decomposition of adsorbed CH₃NH₂ to adsorbed CH₃ and adsorbed NH₂ on the Cu(111) surface by rev-vdW-DF2 (remark: this method missed its lab check) -> forward barrier Ea,fwd, referenced to the adsorbed reactant 2.25 eV, Ea,app (from the gas-phase reactant) 1.42 eV
AlH(CH₃)₂I_ad → Al(CH₃)₂I_ad + H_ad on Al-terminated γ-TiAl (110) by RPBE//rev-vdW-DF2 (remark: an adsorbate has partly split; a reactant or product has no intact minimum) -> forward barrier Ea,fwd, referenced to the adsorbed reactant 0.00 eV
conversion of Co(CH₃N(CH₃)CH₂CHN(CH₃)CH₃) to Co plus CH₃N(CH₃)CH₂CHN(CH₃)CH₃ (all adsorbed) on a CoSi₂(111) slab terminated by Si atoms by optB88-vdW//rev-vdW-DF2 (remark: the same calculation in rev-vdW-DF2 missed its lab check) -> forward barrier Ea,fwd, referenced to the adsorbed reactant 0.86 eV
the reaction SiCH3* → CH3* + Si* on W(110) by optB88-vdW//rev-vdW-DF2 (remark: the same calculation in rev-vdW-DF2 missed its lab check) -> forward barrier Ea,fwd, referenced to the adsorbed reactant 1.21 eV
bond scission of adsorbed Al(CH₃)F that gives Al(CH₃)* and F* on molybdenum (321) by RPBE//rev-vdW-DF2 -> forward barrier Ea,fwd, referenced to the adsorbed reactant 0.09 eV
elementary step SiClCH₃* → SiCH₃* + Cl* on the Si-terminated (210) surface of TiSi (cell with b < c < a) by optB88-vdW//rev-vdW-DF2 (remark: the same calculation in rev-vdW-DF2 missed its lab check) -> forward barrier Ea,fwd, referenced to the adsorbed reactant 0.22 eV
the reaction SiBr2Cl* → SiBr2* + Cl* on Si/Ti-terminated C54-TiSi2(131) (axes a < b < c) by rev-vdW-DF2 (remark: this method missed its lab check; a reactant or product has no intact minimum; further bonds break past the saddle) -> forward barrier Ea,fwd, referenced to the adsorbed reactant 0.14 eV
dissociation of adsorbed cyclo[C(C(C)(CH₃))CHCHC(CO)CHCH] into cyclo[C(C(C)(CH₂))CHCHC(CO)CHCH]* and H* on Ru(101̄1) by RPBE//rev-vdW-DF2 -> forward barrier Ea,fwd, referenced to the adsorbed reactant 0.94 eV